1. Sr2PuNbO6 (C2/m): r²SCAN shifted to the HSE06 gap calculated onset energy in excess of the band gap Eg 0.16 eV, absorption threshold for vertical transitions at α = 10 μm⁻¹ 2.00 eV, linear absorption coefficient (direct transitions, 589 nm) 15 per μm, ideal solar cell efficiency for a 0.5 μm thick absorber with direct absorption only 24.2 %
2. V (Pm-3n): r2SCAN ε2 at 0.5 eV excluding the intraband (Drude) term 149, ε2 at 0.75 eV excluding the intraband (Drude) term 92, ε2 at 1 eV excluding the intraband (Drude) term 62, ε2 at 1.25 eV excluding the intraband (Drude) term 44, ε2 at 1.5 eV excluding the intraband (Drude) term 40, ε2 at 2 eV excluding the intraband (Drude) term 29
3. K3Cr2VSe6 (C2/m): r2SCAN net spin moment 0.7 μ_B/atom
4. alpha-TiPt: r2SCAN ⟨μ_spin(Ti)⟩ including induced moments 0.39 μ_B
5. PdCu3Al2 (C2/m): r2SCAN ρλ figure of merit along the worst transport axis 12.5 ×10⁻¹⁶ Ω m²
6. C10H14N8O5 (Pmmn): r²SCAN+rVV10 shifted to the HSE06 gap RI at 589 nm (along a) 1.74, n (E ∥ b, λ = 589 nm) 1.70, refractive index for 589 nm light polarised parallel to the c-axis 1.66
7. MoCo5 (P-62m): r2SCAN bulk modulus B0 222 GPa
8. SrNi2Si (P63/mmc): r2SCAN mean atomic volume 18 Å³ per atom
9. Ca5Mg (C2/m): r2SCAN mean atoms-in-molecules (AIM) basin volume for Ca 27.7 Å^3, mean atoms-in-molecules (AIM) basin volume for Mg 87.1 Å^3
10. AtCl3 (Cmc21): r²SCAN+rVV10 shifted to the HSE06 gap calculated onset energy in excess of the band gap Eg 0.35 eV, absorption threshold for vertical transitions at α = 10 μm⁻¹ 3.79 eV, linear absorption coefficient (direct transitions, 589 nm) 0.00 per μm, ideal solar cell efficiency for a 0.5 μm thick absorber with direct absorption only 8.8 %
11. SrPd5Sb2 (Immm): r2SCAN unscreened plasma frequency 3.52 eV, RMS Fermi velocity 4.20 ×10⁵ m/s, ρλ 18.2 ×10⁻¹⁶ Ω m², smallest principal plasma frequency 3.25 eV, largest intraband plasma frequency 3.84 eV, resistivity scaling figure of merit ρλ for the best axis 15.0 ×10⁻¹⁶ Ω m²
12. Ti6WIn (R-3m): r2SCAN number of electrons in occupied 5p states per In atom 3.0, EF-referenced center of mass of the occupied In 5p partial DOS -2.25 eV